Calculated properties

## cubic Ti6Al2O [Fm-3m, cubic]
r²SCAN results
colour CIELAB (L*): 76
colour CIELAB (a*): -1
colour CIELAB (b*): -7
colour CIELAB (C*): 7

## monoclinic CsCeS2F [P21/m, monoclinic]
r²SCAN+rVV10 shifted to the HSE06 gap results
refractive index at 589 nm (at 8° from a): 2.02
refractive index at 589 nm (nearly perpendicular to the ab plane): 2.28
refractive index at 589 nm (along b): 2.59